First-principles data

DD-PBE0 on HSE06 geometries run on diamond cubic Si (Fd-3m), Au on Si's site next to Sb on Si's site, charge +1, spin 1/2, about Cs symmetry, nucleus: Sb with 3 Si at 2.53 to 2.54 Å and 1 Au at 2.61 Å, part of the defect, 4.08 Å from the atom with the most spin (remark: the ground state is unsure; the isotropic part lacks core polarization) finished: isotropic ¹²¹Sb hyperfine coupling constant = -28.5 MHz, anisotropic ¹²¹Sb hyperfine constant b (A∥ = a + 2b) = 9.18 MHz
RPBE//r2SCAN+rVV10 run on otherwise clean (112̄0)-oriented InN surface, reaction H2O(g) + H* → OH* + H2(g) (exchange with a surface group; the molecule's H atom bonds to the surface group's H atom, and the rest of the molecule stays on the surface) at a surface In atom, 1.40 nm² cell (remark: not checked against measurements) finished: adsorption energy prior to reaction, negative for binding = -0.92 eV, reaction energy after desorption of the gaseous product, relative to the separated reactants = 0.31 eV, reaction energy excluding product desorption (separated reactants to adsorbed products) = 0.39 eV, desorption energy of the gaseous product = -0.08 eV
HISS run on interstitial H near the interface of HfO2 on Si(001), 0.7 Å into the amorphous HfO2 from interface 1, the upper (001) face of Si against HfO2, bonded to 1 O at charge +1, bonded to 1 Hf + 1 Si at charge -1, Fermi level at the VBM of Si, against H2 molecules (remark: one site in one model; not checked against measurements) finished: defect formation energy in charge state -1 = 1.97 eV
DD-PBE0 on HSE06 geometries run on wurtzite AlN (P63mc), Mg on Al's site next to Mg on Al's site, charge +1, spin 3/2, about C1 symmetry, nucleus: N with 2 Al at 1.87 to 1.88 Å and 2 Mg at 2.05 to 2.09 Å, with the most spin finished: isotropic ¹⁴N hfcc = 4.35 MHz, nitrogen-14 anisotropic hyperfine parameter (A∥ − a)/2 = 10.2 MHz, e²Qq/h (¹⁴N) = 5.30 MHz, Voronoi spin population of the atom = 0.678 electrons